DFT-r2SCAN gives Mg in bcc Mo at the Σ = 3 symmetric tilt boundary, GB plane (112), rotation axis [1-10] (1 solute atom per 0.73 nm²) (remark: not checked against measurements) a free-surface segregation energy, ΔE_seg^FS, relative to substitutional solute in bulk Mo, for the lowest-energy site on either fracture surface (negative = segregation favored) of -1.58 eV.
B2GP-PLYP-D3(BJ)//ωB97X-D3(BJ) gives the gas-phase dissociation HfI3 → HfI2 + I (remark: not checked against measurements; includes a large, rough spin-orbit shift) a D_0 of 3.81 eV.
PBEsol on HSE06 geometries predicts that an aluminum–fluorine defect pair (Al_Ga–F_i) in InGaZnO4 (space group P2/m) (Ga and Zn ordered in rows, charge +2, spin 3/2, about C1 symmetry, nucleus: O with 1 Ga at 1.84 Å and 1 Al at 1.96 Å, 3.74 Å from the atom with the most spin) has a ¹⁷O A_iso of -8.75 MHz, an A_dip(¹⁷O) (A∥ = A_iso + 2A_dip) of -23.6 MHz, a ¹⁷O nuclear quadrupole coupling e²Qq/h of -5.84 MHz and a Voronoi spin population of the atom of 0.465 electrons.
HSE06 ΔSCF on r2SCAN+rVV10 geometries predicts that a C atom (in C5HF6O2; bonded to H and 2 C) of reacted hexafluoroacetylacetone (enol) (split into C5HF6O2 (on Al) and H (on O)) on bare (0001) surface of α-Al2O3 (at a coverage of 0.73/nm²) (remark: not checked against measurements; other products may be lower; less sure, as electrons probably drifted into a level that the hole pulls down) has a C 1s core-level shift (CLS) referenced to C bonded to H and 2 C atoms in gas-phase hexafluoroacetylacetone (Hhfac) of -0.91 eV.
DFT-r2SCAN predicts that Zr solute at the fcc Rh Σ5 (001) twist grain boundary (1 solute atom per 0.72 nm²) (remark: this method missed its lab check) has a segregation energy at the most stable site, relative to a substitutional site in bulk Rh (negative = favorable segregation) of -0.54 eV.
LAK on r2SCAN geometries predicts that a Ga atom (bonded to 4 O; 3.82 Å from the defect) at an O vacancy holding two H (charge 0; as two H on metals; the missing O was bonded to 2 In, 1 Ga and 1 Zn; nearest metals Ga at 2.2 Å, Zn at 2.2 Å, In at 2.2 Å, In at 2.3 Å and In at 3.6 Å) in amorphous In-Ga-Zn oxide (In:Ga:Zn = 10:1:1) (remark: such values missed their lab check; a learned potential made the glass; the sign means little, as η is near 1) has a ⁷¹Ga quadrupolar coupling constant C_Q of 15.7 MHz.
r2SCAN-D4//ωB97X-D3(BJ) gives the gas-phase dissociative ionization e⁻ + HfCl3(dmp) → HfCl2(dmp) + Cl⁺ + 2 e⁻ (dmp: 3-dimethylaminopropyl) (remark: not checked against measurements) a thermochemical onset at 0 K of 18.36 eV.
DD-RSH-CAM predicts that silicon substituting for indium in bixbyite In2O3 (at the 8a Wyckoff position with 6 O nearest neighbours, average distance 2.18 Å) has a d_min(Si–O), q = +1 of 1.86 Å and a displacement of Si from the lattice site in charge state +1 of 0.00 Å.
r2SCAN on r2SCAN+rVV10 geometries gives reacted octafluorocyclobutane (split into C4F6 (on Ti) and 2 × F (on Ti)) on bare TiN(100) (coverage 0.86 per nm²) (remark: other products may be lower) a surface work function in the presence of the adsorbate of 3.36 eV.
r2SCAN with HSE06 band edges gives bromine substituting for oxygen in quartz (SiO2) (space group P3221) (remark: this method missed its lab check) a maximum stable charge state, q_max of 1 e and a lowest charge state that is stable of -1 e.
ωB97X-D3(BJ) predicts that gaseous GeH3(OtBu)⁺ (doublet, cation of: (tert-butoxy)germane) has an E_ZPE of 4.041 eV.
RPBE on rescaled PBEsol geometries predicts that a free-standing 1.2 nm thick (111) film of Co (space group Fm-3m) (6 atomic layers, 300 K, current along [10-1]) (remark: not checked against measurements) has a ballistic conductance per unit width at E − EF = -0.2 eV of 19.9 G₀/nm, a ballistic conductance per unit width at E − EF = -0.1 eV of 18.3 G₀/nm, a ballistic conductance per unit width at E − EF = +0.1 eV of 20.0 G₀/nm and a ballistic conductance per unit width at E − EF = +0.2 eV of 21.3 G₀/nm.
r2SCAN+rVV10 gives trisilylamine adsorbed on Ir(111), with a quarter layer of O in fcc hollows (2×2) (coverage 0.98 per nm², reacted: split into Si3NH4 (on Ir and O) and 5 × H (on Ir), 5 Si-H bonds opened) (remark: not checked against measurements; other products may be lower) an adsorption energy with surface reaction, referenced to the gas-phase molecule (exothermic negative) of -7.02 eV.
RPBE//rev-vdW-DF2 predicts that the reaction Ni(dmap)2* → Ni(CH3N(CH3)CHCH(CH3)O)(dmap)* + H* on Si-terminated NiSi2(111) (dmap: 1-dimethylamino-2-propoxide) has a forward barrier Ea,fwd, referenced to the adsorbed reactant of 2.16 eV and an Ea,app (from the gas-phase reactant) of 2.22 eV.
DFT-PBEsol gives polar orthorhombic (Pca21) Hf0.5Zr0.5O2 with La on 3.12% of the cation sites, Ga on 3.12% of the cation sites and compensating vacancies on 1.56% of the O sites (stress-free, one quasi-random Hf15Zr15LaGaO63 cell, single domain, axis 1 the long one and 3 along the polarization as counted from fluorite) (remark: not checked against measurements) a d33 of -3.0 pm/V, a d31 of -1.9 pm/V, a d32 of -3.1 pm/V, a d15 of -2.2 pm/V, a d24 of 6.9 pm/V and a film piezoelectric modulus d33,f under substrate clamping, along c of -4.62 pm/V.
rev-vdW-DF2//r2SCAN+rVV10 gives the removal of one surface atom as Cu(g) on bare Cu(111) following fluorine adsorption, 9.1 × 10¹⁴ cm⁻² F added (periodic surface cell, 0.66 nm² in area) (remark: not checked against measurements; an upper bound) an energy cost of removal at the easiest site found, with any ligands abstracted from the surface of 3.80 eV.
DFT-HSE06 predicts that near-interfacial V_O in an amorphous Al2O3/In3GaZn2O8 bilayer, both layers amorphous (4-coordinated site (all Al) in amorphous Al2O3, 5.2 Å away from interface 1) (remark: one site in one model; one charge is only metastable; a nearby site is lower; a lower state of another sort isn't counted; a lower structure may be missing; this method missed its lab check; includes rebonding) has an ε_vert(+1→+2) − E_VBM(a-In3GaZn2O8) of 1.06 eV, a Franck-Condon relaxation energy in charge state +2 after the vertical transition from +1 of 2.83 eV and a ΔQ = (Σ mi ΔR_i²)^½ between charge states +2 and +1 of 13.0 amu^½ Å.
DFT-r2SCAN gives the I2-type BSF on (0001) in Ge (space group P63/mmc) a planar fault energy of -85.0 mJ/m² and an unrelaxed fault energy of -81.7 mJ/m².
r2SCAN with HSE06 band edges + a polaron self-interaction correction predicts that Sr on Ga's site in β-Ga2O3 (space group C2/m) (on the 4i site with 6 O neighbours at a mean 2.00 Å) (remark: such peaks were too low in GaN; this method missed its lab check on levels) has a free-to-bound emission peak (radiative electron capture, initial q = 0) of 1.73 eV.
DFT-HSE06 gives Na adatom on a freestanding 2H-WS2 monolayer (remark: depends on the cell's size; not checked against measurements) a defect formation energy in the neutral charge state, with the Na chemical potential set by bcc Na of 0.25 eV.
r2SCAN on HSE06 geometries predicts that an aluminum–hydrogen defect pair (Al_Si–H_i) in sinoite (Si2N2O) (charge -1, spin 1/2, about C1 symmetry, nucleus: N with 2 Si at 1.68 Å and 1 Al at 1.84 Å, 2.46 Å from the atom with the most spin) (remark: this charge is never the stable one; in a test radical the isotropic part was over 25% off the all-electron value) has an isotropic hyperfine parameter A_iso of ¹⁴N of 10.9 MHz and a dipolar hyperfine coupling T of ¹⁴N (A∥ = A_iso + 2T) of 3.22 MHz.
ωB97M(2)//PBE0-D3(BJ) predicts that the gas-phase reaction cyclo[CH(CH2CH3)CH2CH2CH2CH2CH2] → cyclo[CH2CH2CH2CH2CH2CH] + C2H5 has a molar reaction enthalpy at 298 K of 372.1 kJ mol⁻¹.
vdW-DF2 predicts that phenol adsorbed on bare Ru(0001) (non-dissociative adsorption, θ = 0.99 nm⁻²) has a d_min(C_ads-Ru_surf) of 2.37 Å.
RPBE on r2SCAN geometries gives the recoil ejection of Br from the surface of clean Si(100)-p(2×2) buckled-dimer surface after addition of 1.7 HBr per nm² (outermost Br atom with 1 Br-Si bond to the surface, recoil along the outward surface normal, 1.18 nm² cell, 0 K) (remark: the same calculation in r2SCAN missed its lab check on differences between elements' cohesive energies) an unrelaxed removal energy of neutral Br (all atoms fixed) of 3.32 eV.